Simulation summary

Q: What does DFT-r2SCAN give for an O atom (bonded to 3 Ga; 2.89 Å from the defect) at an O vacancy holding one H (charge +1; as H on metal; the missing O was bonded to 3 In and 1 Ga; nearest metals Ga at 1.9 Å, In at 2.5 Å, In at 2.5 Å, In at 2.6 Å and Ga at 3.3 Å) in low-density amorphous InGaZnO4 (5.53 g/cm³) (remark: not checked against measurements; a learned potential made the glass; without the cell's charged background, about 0.2 eV higher per unit of positive charge; with the core hole its sign may differ)?
A: The initial-state oxygen 1s core-electron binding energy minus its mean value in the film without defects is 0.09 eV and the O 1s binding energy shift in the initial-state approximation, relative to the same atom without the defect is -0.06 eV.

Q: What does RPBE//r²SCAN+rVV10 give for the etch step (*O)3Si(CH3) + HF(g) + NH3(g) → (*O)3SiF + CH4(g) + NH3(g) (HF replacing CH3, with NH3 as the proton's relay) on amorphous SiO2 with 4.1 Si-CH3 per nm² (at the Si that starts bonded to O at 1.62, O at 1.64, O at 1.67 and C at 1.85 Å, whose 1.85 Å bond breaks, 1.45 nm² cell) (remark: not checked against measurements; may include the release of crowding strain; one patch of a glass that a learned potential made; one site of one small amorphous model)?
A: The ΔE (separated reactants → separated products) is -1.66 eV, the reaction energy before product desorption (relative to isolated reactants) is -1.61 eV and the E(both gaseous products desorbed) − E(both adsorbed) is -0.05 eV.